TaAu4 [#139], Ti-on-Ta substitution, 1 of 5 replaced by r²SCAN+D3(BJ) => substitutional energy -0.75 eV
ZnS [P3m1], Si substituting for S (site 6 of 8), 1 in 24 by SOGGA (remark: doubtful: it includes the strain energy of another functional's geometry) => substitutional energy 4.54 eV
CaY2Cu [#123], Au-on-Cu substitution, 1 of 8 replaced by PBEsol => substitutional energy -1.29 eV
Cd2STe [#156], As-on-S substitution (site 2 of 3), 1 of 9 replaced by PBEsol => substitutional energy 1.70 eV
BeAl2SiN4 [I-42m], Pb substituting for Al, 1 in 16 by PBEsol => substitutional energy 7.37 eV
CsB2TaO6 [Pmn21], Nb substituting for Ta, 1 in 4 by PBEsol => substitutional energy 0.72 eV
Tl4SiS4 [#9], Cd-on-Tl substitution (site 1 of 4), 1 of 16 replaced by r2SCAN => substitutional energy 0.96 eV
Cs3PoSe [#174], Sb-on-Po substitution (site 2 of 2), 1 of 6 replaced by optB86b-vdW (remark: doubtful: it includes the strain energy of another functional's geometry) => substitutional energy 2.14 eV